DFT results

## silicon (Si), complex of a substitutional boron atom and nickel in an interstitial position (B(Si)–Ni(i)), charge 0, spin 1/2, about Cs symmetry, nucleus: B with 4 Si at 2.07 to 2.17 Å and 1 Ni at 2.10 Å, part of the defect, 2.1 Å from the atom with the most spin
PBEsol on HSE06 geometries results
remark: another electronic state than HSE06's; the sign means little, as η is near 1
¹¹B quadrupolar coupling constant C_Q: -0.36 MHz

## Ir(111), with a quarter layer of O in fcc hollows (2×2), F atom (bonded to Ta; F-Ta 1.85 Å; one of 2 alike) of intact adsorbed TaF5, coverage 0.98 per nm²
PBEsol ΔSCF on r2SCAN+rVV10 geometries results
remark: not checked against measurements; a bond of the surface opens
ΔE_B(F 1s) + Φ(adsorbate-free surface), relative to the average over 5 F bonded to Ta in gaseous TaF5: -3.04 eV

## wurtzite AlN [P63mc], Fe on Al's site, net spin 4 μB at charge +1 and 5 μB at charge 0
HSE results
remark: such values missed their lab check
energy released on relaxing charge state +1 from the equilibrium geometry of charge state 0 to its own: 0.55 eV
Huang–Rhys factor on the q = +1 potential energy surface, starting from the q = 0 structure: 7.5
effective phonon frequency ħΩ for charge state +1 in the +1/0 configuration coordinate diagram: 60 meV
energy released on relaxing charge state 0 from the equilibrium geometry of charge state +1 to its own: 0.64 eV
Huang–Rhys factor on the q = 0 potential energy surface, starting from the q = +1 structure: 8.4
effective phonon frequency ħΩ for charge state 0 in the +1/0 configuration coordinate diagram: 67 meV

## regular Si-Si bond with added NH near the interface of SiO2 on Si(001), 0.2 Å from interface 2 on the amorphous SiO2 side
HISS results
remark: one site in one model; one charge is only metastable; a lower structure may be missing; the same calculation in HSE06 missed its lab check
+2/+1 CTL with respect to the VBM of Si: -0.05 eV
+2/0 CTL with respect to the VBM of Si: -0.57 eV
+1/0 CTL with respect to the VBM of Si: -1.09 eV

## gas-phase dissociation Se(NEt2)(OH)⁺ → Se(OH) + NEt2⁺ (rearranged)
ωB97M-V//ωB97X-D3(BJ) results
remark: not checked against measurements; the ion is at best metastable
ΔE_diss(0 K): -0.30 eV

## trinickel silicide (Ni3Si) [#221], argon trapped by the nickel vacancy, Ar coordinated by 11 Ni and 1 Si, one Si displaced from its lattice site onto the Ni sublattice
r²SCAN results
remark: rough, from a coarse k-mesh
V_rel: 12.8 Å3

## molybdenum (Mo) [#229], interstitial N paired with Mn substituting for Mo, separated by 2.16 Å, 4 host atoms adjacent to both, 5 Mo around N, 108-site supercell
r²SCAN results
remark: not checked against measurements; the functionals find different magnetic states; this functional magnetizes the host in some of these cells, perhaps spuriously; the interaction reaches far, so further shells and periodic images may matter
E_b (positive if bound): 0.194 eV

## alpha-Al2O3 [R-3c], Hf on Al's site next to Hf on Al's site, charge +1, spin 1/2, about D3 symmetry, nucleus: Al with 6 O at 1.81 to 2.00 Å, 2.92 Å from the atom with the most spin, mean of 6 alike
DD-PBE0 on HSE06 geometries results
remark: the isotropic part lacks core polarization
²⁷Al isotropic hyperfine coupling constant: 3.64 MHz
b(²⁷Al) = (A_∥ − A_iso)/2: 0.39 MHz

## amorphous Zr2Al2O7, one Kr atom, at one cell's bottleneck, centred 1.01 Å from the nearest atom of the undisturbed glass, closest contact Kr to O 2.64 Å, at the transition state
r2SCAN+rVV10 results
remark: a learned potential made the glass; bonds of the glass change; the gas only turns or shifts at the saddle; the barrier is only a lower bound for its path; a lower path may be missing
net charge on the Kr atom by Bader partitioning: -0.03 e
maximum atomic displacement of the glass: 1.97 angstrom
glass strain energy: 4.45 eV

## zinc-blende GaP [F-43m], Si on Ga's site next to a vacancy of Ga, charge -1, spin 1/2, about C1 symmetry, nucleus: P with 4 Ga at 2.36 to 2.40 Å, 3.84 Å from the atom with the most spin
HSE results
remark: the isotropic part lacks core polarization
³¹P principal hyperfine coupling constant (smallest in magnitude): 25.0 MHz
median-magnitude eigenvalue of A(³¹P): 26.1 MHz
³¹P A-tensor principal component of greatest magnitude: 77.1 MHz

## wurtzite GaN co-doped with Li (8.33% of cation sites) and Ti (16.7% of cation sites), stress-free, single Ga36Ti8Li4N48 special quasirandom structure, collective polarization reversal through the hexagonal-BN-like intermediate
HSE06 on r2SCAN+rVV10 geometries results
calculated band gap (at the transition state): 2.13 eV

## α-cristobalite SiO2(101) with 4.9 single silanols per nm², band of the symmetric Ru-C stretch of C bonded to O and Ru (one mode per cell) at the reacting site after the step O-H* + RuCpEt(CO)2 → O-Ru(C5H5)(CO)2* + C2H6, 1.6 nm² cell
r2SCAN+rVV10 results
remark: not checked against measurements; the product may have lower forms; less sure, as it couples to atoms that were held
infrared intensity per cell for polarization perpendicular to the surface: 0.0 km/mol